{"formula": "Mg2Cd2CoCu3", "sg": "P4/mmm", "case": "2 + 2 superlattice", "xc": "HSE06", "remark": "doubtful: differences from other cells or methods may come from unequal k-meshes, smearings or other settings", "largest spin moment on one atom [μB]": 1.923}
{"formula": "monoclinic CsGdSeS", "sg": "P2/m", "case": "1:1 superlattice", "xc": "HSE06", "largest spin moment on one atom [μB]": 7.022}
{"formula": "BaSrCuO3", "sg": "Pmmm", "case": "1 + 1 superlattice", "xc": "r²SCAN+rVV10", "remark": "doubtful", "largest spin moment on one atom [μB]": 0.151}
{"formula": "trigonal Cs2MnCdBr6", "sg": "P-3m1", "case": "1:1 superlattice", "xc": "LDA", "largest spin moment on one atom [μB]": 4.704}
{"formula": "Am2O2BrCl", "sg": "P4mm", "case": "1 + 1 superlattice", "xc": "TM", "largest spin moment on one atom [μB]": 5.993}
{"formula": "CrMnO4", "sg": "Cmcm", "xc": "r²SCAN+rVV10", "remark": "not the ground state", "largest spin moment on one atom [μB]": 3.966}
{"formula": "trigonal MnCdSe2", "sg": "P-3m1", "case": "1:1 superlattice", "xc": "PBEsol", "largest spin moment on one atom [μB]": 4.231}
{"formula": "rhombohedral RbNdS2", "sg": "R-3m", "xc": "PBEsol", "largest spin moment on one atom [μB]": 2.893}